Computed values

Formula	Space group	System	Functional	Remark	Ratio of maximum to minimum island width	Total length of steps along [010], normalized to the island perimeter [%]	Total length of steps along [011], normalized to the island perimeter [%]
Pt	Fm-3m	large monolayer island on the (100) surface, unreconstructed, Wulff shape at 0 K from the step along [010] and the step along [011]	r2SCAN+rVV10 on rescaled PBEsol geometries	this method missed its lab check; not converged with the slab's thickness or the k-mesh; sensitive to numerical error, as the lowest step costs so little	1.41	0.0	100